Computed values

According to HSE06, Cs2KMoBr3Cl3 in Fmm2 has a mean distance from Cl to its nearest neighbour of 2.444 Å.